Computed values

Formula & System & Functional & Remark & Reaction energy of the ligand's uptake [eV] \\
\hline
SnF₄(001) surface & reaction Sn(Me2amd)2* + F* + H(Me2amd)(g) → Sn(Me2amd)3* + HF(g) (Me2amd = N,N'-dimethylacetamidinate) at a top Sn atom (originally bonded to 6 F), 1.65 nm^2 surface supercell & r2SCAN+rVV10 & not checked against measurements; a state may be metastable & 0.38 \\
m-ZrO₂(1̄11) fluorinated to 18.0 F per nm² & reaction Zr* + DME(g) → Zr(DME)* (DME = 1,2-dimethoxyethane) at a top Zr atom (originally bonded to 6 F; already out on the surface, 6.4 Å from its lattice site), after surface restructuring, in a cell of 1.33 nm² & RPBE//r2SCAN+rVV10 & not checked against measurements; includes a rearrangement of the surface; the surface has many rebuilt forms, and lower ones may exist; the surface is metastable, as it has a lower form & 0.19 \\
β-ZrF₄ (1̄11) surface & reaction ZrI3* + F* + HI(g) → ZrI4* + HF(g) at a top Zr atom (originally bonded to 6 F), 1.80 nm^2 surface supercell & r2SCAN+rVV10 & not checked against measurements & 1.13 \\
α-PdCl₂ (110) surface & reaction Pd(OH)* + Cl* + H2O(g) → Pd(OH)2* + HCl(g) at a top Pd atom (originally bonded to 4 Cl), 1.55 nm^2 surface supercell & r2SCAN+rVV10 & not checked against measurements & 0.76 \\
HfF₄(100) + 1 HfF₄ unit & reaction HfI3* + F* + SiI4(g) → HfI4* + SiFI3(g) at the added Hf atom (originally bonded to 6 F), 1.52 nm^2 surface supercell & HSE06-D3(BJ)//r2SCAN+rVV10 & not checked against measurements & 0.07 \\
five-coordinate site of GaF₃(011̄2) & reaction Ga(OH)2* + F* + H2O(g) → Ga(OH)3* + HF(g) at a top Ga atom (originally bonded to 5 F), 2.01 nm^2 surface supercell & rev-vdW-DF2//r2SCAN+rVV10 & not checked against measurements & 0.05 \\
adsorbate-free Y₂O₃(111) (bixbyite) & reaction Y(dmae)* + Hdmae(g) → Y(dmae)2* + H* (on O) (dmae = 2-dimethylaminoethoxide) at a top Y atom (originally bonded to 5 O), 1.94 nm^2 surface supercell & rev-vdW-DF2//r2SCAN+rVV10 & not checked against measurements; a state may be metastable & -1.89 \\
NiCl₂(101̄4) + 1 NiCl₂ unit & reaction NiI* + Cl* + HI(g) → NiI2* + HCl(g) at the added Ni atom (originally bonded to 4 Cl), 1.44 nm^2 surface supercell & RPBE//r2SCAN+rVV10 & not checked against measurements; a lower magnetic state may exist; its electronic state is in doubt & -0.09 \\